First-principles data

Q: What does r²SCAN+rVV10 give for amorphous (SiO2)0.691(B2O3)0.235(CaO)0.074 (remark: a learned potential made the glass; the cells have voids)?
A: The electronic dielectric constant is 2.19 and the static dielectric constant is 4.02.

Task: estimate the r²SCAN+rVV10 result for amorphous 69.1In2O3·14.1SnO2·16.7ZnO (remark: a learned potential made the glass).
Answer: electronic dielectric constant 4.50 and static dielectric constant 16.2

Q: What does r²SCAN+rVV10 give for amorphous Si92Ca8 oxynitride with 28% N (remark: a learned potential made the glass)?
A: The electronic dielectric constant is 2.64 and the static dielectric constant is 5.55.

Q: What does r²SCAN+rVV10 give for amorphous (SiO2)0.59(B2O3)0.156(CaO)0.254 (remark: a learned potential made the glass)?
A: The electronic dielectric constant is 2.41 and the static dielectric constant is 5.82.